Computed values

PBE run on PrBeB (P63/mmc) finished: ρ = 5.61 g/cm³, total density of states (TDOS) at E_F = 0.90 per eV per atom
r2SCAN run on La₂MgGe₂ (P4/mbm) finished: ρ = 5.68 g/cm³, decomposition energy ΔE_d (compound minus competing phases) = -24 meV atom⁻¹, cohesive energy = 4.32 eV per atom, total density of states (TDOS) at E_F = 0.34 per eV per atom
r2SCAN run on HfNF (P6₃/mmc) finished: ρ = 8.59 g/cm³, cohesive energy = 6.81 eV per atom
r2SCAN+D4 run on Si₄H₁₁Cl₃ (P1) finished: ρ = 1.30 g/cm³, decomposition energy ΔE_d (compound minus competing phases) = 137 meV atom⁻¹